Computed values

Crystal & Symmetry & Case & Method & Result \\
\hline
Y6PtIn2 & P-62m, hexagonal & - & mBEEF & density of electronic states g(E) within roughly 0.4 eV on either side of the Fermi level 1.273 states/eV per atom \\
Au2In & I4/mmm, tetragonal & point defect Pd_Au, site fraction 1/18 & r²SCAN & density of electronic states g(E) within roughly 0.4 eV on either side of the Fermi level 0.312 states/eV per atom \\
PdNb2S4Se2 & C2/m, monoclinic & point defect Au_Pd, site fraction 1/5 & rVV10 & density of electronic states g(E) within roughly 0.4 eV on either side of the Fermi level 0.217 states/eV per atom \\
Co2NiCu & P3m1, trigonal & neutral point defect V_Cu, calculated in a cell of 36 atoms & GGA-PBEsol & density of electronic states g(E) within roughly 0.4 eV on either side of the Fermi level 0.915 states/eV per atom; spin polarization around the Fermi energy -53.91 %; largest local spin magnetic moment μ_spin 1.675 μB \\